Calculated properties

According to LAK on r2SCAN geometries, an In atom (bonded to 5 O at 2.06 to 2.29 Å) in amorphous In2O3 (quenched structure 1, no defects) (remark: such values missed their lab check, which had only other elements; a learned potential made the glass) has a QCC C_Q for In-115 of 377 MHz.
At the HSE06 on r2SCAN geometries level, an In atom (bonded to 5 O; to 6 O without the defect; 3.42 Å from the defect) at interstitial H (charge -1; as a hydroxyl; nearest metals In at 2.6 Å, Ga at 2.7 Å, In at 2.8 Å, In at 2.9 Å and In at 2.9 Å) in amorphous In-Ga-Zn oxide (In:Ga:Zn = 2:2:1) (remark: such values missed their lab check, which had only other elements; a learned potential made the glass; the structure isn't a minimum in HSE06; metals trap two of the electrons, and in HSE06 such forms are almost never as stable as charge +1; includes a lasting rearrangement of the glass) shows a QCC C_Q for In-115 of -284 MHz.
According to DFT-r2SCAN, an In atom (with a share of the trapped electrons; neighbours O at 2.10, 2.14 and 2.15 Å; nearest metal In at 2.87 Å; 3.4 Å from the defect) at interstitial H (charge -1; as a hydroxyl; nearest metals Ga at 2.4 Å, Ga at 2.4 Å, Zn at 2.6 Å, Zn at 3.1 Å and Zn at 3.1 Å) in amorphous InGaZnO4 (remark: such values missed their lab check, which had only other elements; a learned potential made the glass; metals trap two of the electrons, and in HSE06 such forms are almost never as stable as charge +1; includes a lasting rearrangement of the glass) has a QCC C_Q for In-115 of -214 MHz and a η (EFG) of 0.38.
At the DFT-r2SCAN level, an In atom (bonded to 5 O; 3.20 Å from the defect) at interstitial H (charge +1; as a hydroxyl; nearest metals Ga at 2.4 Å, In at 2.7 Å, Ga at 2.8 Å, Ga at 3.0 Å and In at 3.2 Å) in amorphous In-Ga-O with In:Ga = 2:1 (remark: such values missed their lab check, which had only other elements; a learned potential made the glass) shows a QCC C_Q for In-115 of -216 MHz and a η (EFG) of 0.59.
According to HSE06 on r2SCAN geometries, an In atom (bonded to 5 O at 2.08 to 2.31 Å) in amorphous mixed oxide of indium, gallium and zinc in the atomic proportions 1:1:4 (quenched structure 2, no defects) (remark: such values missed their lab check, which had only other elements; a learned potential made the glass) has a QCC C_Q for In-115 of -224 MHz.
According to DFT-r2SCAN, an In atom (bonded to 5 O; to 6 O without the defect; 2.83 Å from the defect) at interstitial H (charge -1; as H on metal; nearest metals In at 1.9 Å, In at 1.9 Å, In at 2.8 Å, Zn at 3.0 Å and Zn at 3.2 Å) in amorphous In-Ga-Zn oxide (In:Ga:Zn = 5:1:6) (remark: such values missed their lab check, which had only other elements; a learned potential made the glass; usually not the lowest form at this charge) has a QCC C_Q for In-115 of 239 MHz and a η (EFG) of 0.71.
At the DFT-r2SCAN level, an In atom (neighbours O at 2.10, 2.10, 2.12, 2.17 and 2.21 Å; nearest metal In at 3.17 Å; 2.52 Å from the defect) at an O vacancy (charge +2; the missing O was bonded to 3 In and 1 Ga; nearest metals Ga at 1.9 Å, In at 2.3 Å, In at 2.5 Å, In at 2.5 Å and In at 3.4 Å) in amorphous In-Ga-O with In:Ga = 3:1 (remark: such values missed their lab check, which had only other elements; a learned potential made the glass; includes a lasting rearrangement of the glass) shows a QCC C_Q for In-115 of 304 MHz and a η (EFG) of 0.46.
According to LAK on r2SCAN geometries, an In atom (bonded to 6 O; 2.35 Å from the defect) at an O vacancy (charge +2; the missing O was bonded to 2 In and 1 Zn; nearest metals In at 2.3 Å, In at 2.4 Å, Zn at 2.8 Å, In at 2.8 Å and In at 3.1 Å) in amorphous mixed oxide of indium, gallium and zinc in the atomic proportions 2:1:2 (remark: such values missed their lab check, which had only other elements; a learned potential made the glass; the sign means little, as η is near 1) has a QCC C_Q for In-115 of -210 MHz.